Calculated properties

Compound  Space group  Method  Remark  Energy of mixing from BaZn2O3 and BaCd2O3 in the Immm structure [meV/atom]
orthorhombic BaZnCdO3  Imm2, no. 44  HSE06  doubtful: it includes the strain energy of another functional's geometry  22.33
Ba2ZnCd3O6  C2  r²SCAN+D3(BJ)-ATM  doubtful: the cell and its end members may not have kept one structure  15.83
monoclinic Ba2Zn3CdO6  C2, no. 5  HISS+SOC  doubtful: it includes the strain energy of another functional's geometry  18.25